Computed values

At the r²SCAN level, tetragonal Ta$_{4}$W(100) (I4/m, tetragonal) (3.6 Å thin film) shows a specific surface energy of 3.07 J/m2.